We ran HISS on Si on C's site near the interface of nitrided SiO2 on the polar faces of 4H-SiC (3.1 Å into the 4H-SiC from interface 2, the C face, (000-1), of 4H-SiC against nitrided SiO2, at a site bonded to 4 Si) (remark: one site in one model; shallow levels aren't counted; includes a wider rearrangement of the stack) and found that its thermodynamically stable charge state with EF at the 4H-SiC valence band maximum is 4 e and its q(EF = EC), 4H-SiC is -2 e.